DFT results

formula; symmetry; functional; complexity factor of the electrons by G0W0; electron mass by G0W0, in the lightest direction [mₑ]; electron mass by G0W0, in the heaviest direction [mₑ]; assured complexity factor of the electrons by G0W0; assured density-of-states mass of the electrons by G0W0 [mₑ]
silver metagermanate; P2₁2₁2₁; G0W0@r2SCAN; 1; 0.31; 0.52; 1; 0.39